Calculated properties

At the PBE level, a free-standing 2D crystal of TaTe2 shows a work function of 4.4 eV.
According to PBEsol, a free-standing 2D crystal of HfZrSe10 (+0.5% biaxial strain in its plane) (remark: doubtful) has a work function of 5.1 eV.
According to rSCAN, a free-standing 2D crystal of TiSSe (remark: doubtful) has a work function of 5.6 eV.
According to PBE, a free-standing 2D crystal of Re2Se3Te (remark: doubtful) has a work function of 4.3 eV.
According to PBEsol, a free-standing 2D crystal of CoPd5Cl2 has a work function of 5.4 eV.
At the PBE level, a free-standing 2D crystal of MoTaSe4 shows a work function of 5.4 eV.
At the r2SCAN level, a free-standing 2D crystal of TaWMoS6 (+2.4% biaxial strain in its plane) shows a work function of 6.0 eV.
At the PBE level, a free-standing 2D crystal of Zn2In2S5 (+1% biaxial strain in its plane) (remark: doubtful) shows a work function of 4.0 eV.
At the PBE+D3(BJ) level, a free-standing 2D crystal of CuSnO2 shows a work function of 4.9 eV.
According to PBE, a free-standing 2D crystal of TaNbMo2Se8 (+0.75% uniaxial strain in its plane, at right angles to a shortest lattice vector) has a work function of 5.5 eV.
At the r2SCAN level, a free-standing 2D crystal of ZrSnSSe3 (remark: doubtful) shows a work function of 6.1 eV.
According to PBEsol, a free-standing 2D crystal of Ge2P2Te (-2.4% biaxial strain in its plane) has a work function of 4.9 eV.
According to PBE, a free-standing 2D crystal of AlSb has a work function of 4.2 eV.
At the PBE level, a free-standing 2D crystal of Zr2HfSnTe8 (+1.6% biaxial strain in its plane) shows a work function of 5.3 eV.
According to MS2, a free-standing 2D crystal of BiTaSe4 (+0.5% uniaxial strain in its plane, at right angles to a shortest lattice vector) has a work function of 5.6 eV.
According to r2SCAN, a free-standing 2D crystal of NbTiS4 has a work function of 6.4 eV.
According to WC, a free-standing 2D crystal of NiO (on the lattice of CuO) has a work function of 5.0 eV.
At the LDA level, a free-standing 2D crystal of GeSb2Se4 (+0.75% biaxial strain in its plane) (remark: doubtful) shows a work function of 4.9 eV.
According to PBEsol, a free-standing 2D crystal of Sn2VSe6 (+3% biaxial strain in its plane) has a work function of 5.8 eV.
According to PBE, a free-standing 2D crystal of HfVS4 (+4% biaxial strain in its plane) has a work function of 6.1 eV.
According to PBEsol, a free-standing 2D crystal of WReS2Se2 (remark: doubtful) has a work function of 4.5 eV.
According to PBE, a sheet of HfPtS2Te2 (+1.5% uniaxial strain along a shortest lattice vector) has a work function of 4.6 eV.
According to PBEsol, a sheet of ReSSe (remark: doubtful) has a work function of 4.3 eV.
According to PBE+D3(BJ), a free-standing 2D crystal of GeSnTe4 has a work function of 4.3 eV.